ZnGaAsS [R3m]; GLLB-SC; calculated band gap in GLLB-SC 1.73 eV
wolframite InTaO4 [P2/c]; GLLB-SC; calculated band gap in GLLB-SC 6.30 eV